DFT results

With r²SCAN, we obtain for SrCuF4 (space group I4/mcm, tetragonal) a modulus of rigidity (G) of 28 GPa and an E-modulus of 74 GPa.
Calculations on 1T-LiVS2 with r²SCAN yield a largest atomic magnetic moment of 1.62 μ_B, a net magnetization of 0.00 T and a Fermi-level spin polarization magnitude of 0.0 %.